ωB97X-D3(BJ) gives the reactant complex of the gas-phase oxidative addition IrCl3 + SiH2Cl2 → IrH(SiHCl2)Cl3 (triplet) an entropy with respect to the infinitely separated reactants (298 K, 1 bar) of -166.4 J/(mol K), an additional inter-reactant Ir–Cl bond distance of 2.39 Å, a Mayer bond index of the additional Ir–Cl bond joining the two reactants of 0.47, an additional inter-reactant Cl–Si bond distance of 2.98 Å, a Mayer bond index of the additional Cl–Si bond joining the two reactants of 0.17 and a Hirshfeld group charge Q of the atoms originating from the first reactant of -0.21 e.
ωB97X-D3(BJ) predicts that the reactant complex of the gas-phase abstraction Ir(EtCp)(CO)2 + NH2 → Ir(cyclo[C(CH2CH2)CHCHCHCH])(CO)2 + NH3 (doublet) has an entropy with respect to the infinitely separated reactants (298 K, 1 bar) of -116.5 J/(mol K), a Hirshfeld group charge Q of the atoms originating from the first reactant of 0.03 e and a net spin population on the first reactant fragment of 0.01.
ωB97X-D3(BJ) gives the pre-reaction complex of the gas-phase ligand exchange SnHCl₃ + BH₃ → SnH₂Cl₂ + BH₂Cl (singlet) an entropy with respect to the infinitely separated reactants (298 K, 1 bar) of -122.2 J/(mol K), an additional inter-reactant Sn–B bond distance of 2.33 Å, a Mayer bond index of the additional Sn–B bond joining the two reactants of 0.40, an additional inter-reactant H–B bond distance of 1.26 Å, a Mayer bond index of the additional H–B bond joining the two reactants of 0.66 and a Hirshfeld group charge Q of the atoms originating from the first reactant of 0.15 e.
ωB97X-D3(BJ) predicts that the Al(CH₃)₂Cl···CH₃CH(CH₃)OH reactant complex on the gas-phase protonolysis pathway to Al(CH₃CH(CH₃)O)(CH₃)Cl + CH₄ (singlet) has an entropy with respect to the infinitely separated reactants (298 K, 1 bar) of -174.5 J/(mol K) and a Hirshfeld group charge Q of the atoms originating from the first reactant of -0.31 e.
ωB97X-D3(BJ) gives an intermediate of the gas-phase ligand exchange Cu(dmap)2 + SiH2Cl2 → CuH(dmap) + SiHCl2OCH(CH2N(CH3)2)(CH3) (doublet, with both the old and the new bonds; dmap: 1-dimethylamino-2-propoxide) an entropy with respect to the infinitely separated reactants (298 K, 1 bar) of -197.9 J/(mol K), an additional inter-reactant Cu–Si bond distance of 2.58 Å, a Mayer bond index of the additional Cu–Si bond joining the two reactants of 0.32, an additional inter-reactant Cu–Cl bond distance of 2.37 Å, a Mayer bond index of the additional Cu–Cl bond joining the two reactants of 0.50 and a Hirshfeld group charge Q of the atoms originating from the first reactant of 0.43 e.
ωB97X-D3(BJ) predicts that an intermediate of the gas-phase ligand exchange Ru(acac)2(CO)2 + Al(CH3)2Cl → Ru(acac)Cl(CO)2 + Al(acac)(CH3)2 (singlet, with both the old and the new bonds; acac: acetylacetonate) has an entropy with respect to the infinitely separated reactants (298 K, 1 bar) of -198.0 J/(mol K) and a Hirshfeld group charge Q of the atoms originating from the first reactant of 0.18 e.
ωB97X-D3(BJ) gives the reactant adduct in the vapor-phase protolysis step InCl₃ + CH₃SH → In(CH₃S)Cl₂ + HCl (singlet) an entropy with respect to the infinitely separated reactants (298 K, 1 bar) of -145.1 J/(mol K) and a Hirshfeld group charge Q of the atoms originating from the first reactant of -0.32 e.
ωB97X-D3(BJ) predicts that the Nb(CH₃)Cl₄···In(CH₃)₂Cl product complex formed by gas-phase ligand exchange between NbCl₅ and In(CH₃)₃ (singlet) has an entropy with respect to the infinitely separated reactants (298 K, 1 bar) of -185.2 J/(mol K), an additional inter-reactant Cl–In bond distance of 2.57 Å, a Mayer bond index of the additional Cl–In bond joining the two reactants of 0.41 and a Hirshfeld group charge Q of the atoms originating from the first reactant of -0.11 e.
ωB97X-D3(BJ) predicts that the product complex of the gas-phase ligand exchange Rh(CH3)Cl2 + Al(CH3)3 → Rh(CH3)2Cl + Al(CH3)2Cl (triplet) has an entropy with respect to the infinitely separated reactants (298 K, 1 bar) of -173.0 J/(mol K), an additional inter-reactant Cl–Al bond distance of 2.29 Å, a Mayer bond index of the additional Cl–Al bond joining the two reactants of 0.61, a Hirshfeld group charge Q of the atoms originating from the first reactant of 0.06 e and a net spin population on the first reactant fragment of 1.88.
ωB97X-D3(BJ) predicts that the reactant complex of the gas-phase protolysis Ti(CH3O)3I + CH3OH → Ti(CH3O)4 + HI (singlet) has an entropy with respect to the infinitely separated reactants (298 K, 1 bar) of -165.8 J/(mol K) and a Hirshfeld group charge Q of the atoms originating from the first reactant of -0.20 e.
ωB97X-D3(BJ) predicts that the product complex of the gas-phase protolysis Nb((CH3)3CN)(N(CH3)2)3 + CH3OH → Nb((CH3)3CN)(N(CH3)2)2(CH3O) + HN(CH3)2 (singlet) has an entropy with respect to the infinitely separated reactants (298 K, 1 bar) of -168.9 J/(mol K) and a Hirshfeld group charge Q of the atoms originating from the first reactant of 0.16 e.
ωB97X-D3(BJ) gives the product complex of the gas-phase ligand exchange AlHCl2 + AlH3 → AlH2Cl + AlH2Cl (singlet) an entropy with respect to the infinitely separated reactants (298 K, 1 bar) of -150.8 J/(mol K), an Al···Al separation in the additional bonding interaction between the two reactants of 2.57 Å, a Mayer BO of the additional intermolecular Al-Al bond between the reactants of 0.39, an additional inter-reactant Al–H bond distance of 1.73 Å, a Mayer bond index of the additional Al–H bond joining the two reactants of 0.47 and a Hirshfeld group charge Q of the atoms originating from the first reactant of -0.10 e.
ωB97X-D3(BJ) predicts that the reactant complex of the gas-phase protolysis Ti(NH2)3I + NH3 → Ti(NH2)4 + HI (singlet) has an entropy with respect to the infinitely separated reactants (298 K, 1 bar) of -138.0 J/(mol K) and a Hirshfeld group charge Q of the atoms originating from the first reactant of -0.22 e.
ωB97X-D3(BJ) predicts that the pre-reaction complex of the gas-phase ligand exchange SnH₃(CH₃) + BH₃ → SnH₄ + BH₂CH₃ (singlet) has an entropy with respect to the infinitely separated reactants (298 K, 1 bar) of -120.6 J/(mol K), an additional inter-reactant Sn–B bond distance of 2.45 Å, a Mayer bond index of the additional Sn–B bond joining the two reactants of 0.33, an additional inter-reactant H–B bond distance of 1.23 Å, a Mayer bond index of the additional H–B bond joining the two reactants of 0.79 and a Hirshfeld group charge Q of the atoms originating from the first reactant of 0.26 e.
ωB97X-D3(BJ) gives the product complex of the gas-phase protolysis Mo((CH3)3CN)2(N(CH3)2)2 + CH3OH → Mo((CH3)3CN)2(N(CH3)2)(CH3O) + HN(CH3)2 (singlet) an entropy with respect to the infinitely separated reactants (298 K, 1 bar) of -188.4 J/(mol K) and a Hirshfeld group charge Q of the atoms originating from the first reactant of 0.14 e.
ωB97X-D3(BJ) predicts that the product complex of the gas-phase protolysis Rh(C2H4)2Cp + CH3CH2OH → Rh(CH3CH2O)(C2H4)2 + CpH (singlet) has an entropy with respect to the infinitely separated reactants (298 K, 1 bar) of -183.4 J/(mol K) and a Hirshfeld group charge Q of the atoms originating from the first reactant of 0.25 e.
ωB97X-D3(BJ) gives the reactant complex of the gas-phase ligand exchange RhCl(PF3)2 + SiH2I2 → RhI(PF3)2 + SiH2ClI (singlet) an entropy with respect to the infinitely separated reactants (298 K, 1 bar) of -183.7 J/(mol K) and a Hirshfeld group charge Q of the atoms originating from the first reactant of -0.14 e.
ωB97X-D3(BJ) predicts that the product complex of the gas-phase abstraction IrH(CO)4 + O → Ir(CO)4 + OH (triplet) has an entropy with respect to the infinitely separated reactants (298 K, 1 bar) of -90.5 J/(mol K), a Hirshfeld group charge Q of the atoms originating from the first reactant of 0.20 e and a net spin population on the first reactant fragment of 1.01.
ωB97X-D3(BJ) gives an intermediate of the gas-phase protolysis Pt(acac)2 + (CH3)3CNH2 → Pt((CH3)3CNH)(acac) + Hacac (singlet, whose only reacting bonds are the old H-N and the new Pt-N, off the path; Hacac: acetylacetone (enol), acac: acetylacetonate) an entropy with respect to the infinitely separated reactants (298 K, 1 bar) of -165.8 J/(mol K) and a Hirshfeld group charge Q of the atoms originating from the first reactant of -0.20 e.
ωB97X-D3(BJ) gives the product complex of the gas-phase ligand exchange WOCl4 + In(CH3)3 → WO(CH3)Cl3 + In(CH3)2Cl (singlet) an entropy with respect to the infinitely separated reactants (298 K, 1 bar) of -177.4 J/(mol K), an additional inter-reactant Cl–In bond distance of 2.60 Å, a Mayer bond index of the additional Cl–In bond joining the two reactants of 0.40 and a Hirshfeld group charge Q of the atoms originating from the first reactant of -0.15 e.
ωB97X-D3(BJ) gives the HfH₄···SiH₃OCH₃ product complex formed by gas-phase ligand exchange between HfH₃(CH₃O) and SiH₄ (singlet) an entropy with respect to the infinitely separated reactants (298 K, 1 bar) of -132.9 J/(mol K), an additional inter-reactant Hf–Si bond distance of 3.15 Å, a Mayer bond index of the additional Hf–Si bond joining the two reactants of 0.17 and a Hirshfeld group charge Q of the atoms originating from the first reactant of 0.05 e.
ωB97X-D3(BJ) gives an intermediate of the gas-phase silylation Rh(hfac)(CO)2 + SiH2Cl2 → Rh(SiHCl2)(CO)2 + Hhfac (singlet, whose only reacting bonds are the old Rh-O and the new Rh-Si; Hhfac: hexafluoroacetylacetone (enol), hfac: hexafluoroacetylacetonate) an entropy with respect to the infinitely separated reactants (298 K, 1 bar) of -160.1 J/(mol K), an additional inter-reactant Rh–H bond distance of 1.56 Å, a Mayer bond index of the additional Rh–H bond joining the two reactants of 0.88 and a Hirshfeld group charge Q of the atoms originating from the first reactant of 0.15 e.
ωB97X-D3(BJ) predicts that the product complex of the gas-phase protolysis Cu(hfac)(cod) + HI → Cu(cod)I + Hhfac (singlet; Hhfac: hexafluoroacetylacetone (enol), cod: 1,5-cyclooctadiene, hfac: hexafluoroacetylacetonate) has an entropy with respect to the infinitely separated reactants (298 K, 1 bar) of -142.2 J/(mol K) and a Hirshfeld group charge Q of the atoms originating from the first reactant of 0.28 e.
ωB97X-D3(BJ) predicts that the InH₂F···BH₂F product complex formed by gas-phase ligand exchange between InHF₂ and BH₃ (singlet) has an entropy with respect to the infinitely separated reactants (298 K, 1 bar) of -155.3 J/(mol K), an additional inter-reactant F–B bond distance of 1.51 Å, a Mayer bond index of the additional F–B bond joining the two reactants of 0.69 and a Hirshfeld group charge Q of the atoms originating from the first reactant of 0.19 e.
ωB97X-D3(BJ) gives the reactant complex of the gas-phase protolysis RhF6 + HCl → RhClF5 + HF (quartet) an entropy with respect to the infinitely separated reactants (298 K, 1 bar) of -97.5 J/(mol K), an additional inter-reactant F–Cl bond distance of 2.15 Å, a Mayer bond index of the additional F–Cl bond joining the two reactants of 0.45, a Hirshfeld group charge Q of the atoms originating from the first reactant of -0.43 e and a net spin population on the first reactant fragment of 2.47.
ωB97X-D3(BJ) predicts that an intermediate of the gas-phase ligand exchange RuCl4 + AlI3 → RuCl3I + AlClI2 (singlet, with both the old and the new bonds) (remark: a ground state's spin is unsure; spin-contaminated) has an entropy with respect to the infinitely separated reactants (298 K, 1 bar) of -168.7 J/(mol K).
ωB97X-D3(BJ) predicts that the product complex of the gas-phase abstraction Si(CH3)3(N(CH3)2) + F → Si(CH3)3(N(CH2)(CH3)) + HF (doublet) has an entropy with respect to the infinitely separated reactants (298 K, 1 bar) of -111.2 J/(mol K), a Hirshfeld group charge Q of the atoms originating from the first reactant of 0.27 e and a net spin population on the first reactant fragment of 0.95.
ωB97X-D3(BJ) predicts that the post-reaction complex for the gas-phase silyl transfer MoOF₄ + SiHCl₃ → MoO(SiCl₃)F₃ + HF (singlet) has an entropy with respect to the infinitely separated reactants (298 K, 1 bar) of -143.6 J/(mol K) and a Hirshfeld group charge Q of the atoms originating from the first reactant of -0.14 e.
ωB97X-D3(BJ) gives the AlCl₃···GeH₃ pre-reaction complex for gas-phase abstraction leading to AlCl₂ + GeH₃Cl (doublet) an entropy with respect to the infinitely separated reactants (298 K, 1 bar) of -132.0 J/(mol K), an additional inter-reactant Al–Ge bond distance of 2.74 Å, a Mayer bond index of the additional Al–Ge bond joining the two reactants of 0.43, a Hirshfeld group charge Q of the atoms originating from the first reactant of -0.21 e and a net spin population on the first reactant fragment of 0.35.
ωB97X-D3(BJ) predicts that the reactant adduct in the vapor-phase protolysis step Mo(NH₂)₃Cl₂ + NH₃ → Mo(NH₂)₄Cl + HCl (doublet) has an entropy with respect to the infinitely separated reactants (298 K, 1 bar) of -138.7 J/(mol K), a Hirshfeld group charge Q of the atoms originating from the first reactant of -0.18 e and a net spin population on the first reactant fragment of 1.00.
ωB97X-D3(BJ) gives the reactant complex of the gas-phase oxidative addition IrCp(CO) + HBr → IrHCpBr(CO) (triplet) an entropy with respect to the infinitely separated reactants (298 K, 1 bar) of -125.0 J/(mol K), a Hirshfeld group charge Q of the atoms originating from the first reactant of 0.21 e and a net spin population on the first reactant fragment of 1.48.
ωB97X-D3(BJ) predicts that the reactant complex of the gas-phase protolysis Sc(Me-amd)Cp2 + CH3OH → Sc(CH3O)Cp2 + HMe-amd (singlet; HMe-amd: N,N'-dimethylacetamidine, Me-amd: N,N'-dimethylacetamidinate) has an entropy with respect to the infinitely separated reactants (298 K, 1 bar) of -167.8 J/(mol K) and a Hirshfeld group charge Q of the atoms originating from the first reactant of 0.04 e.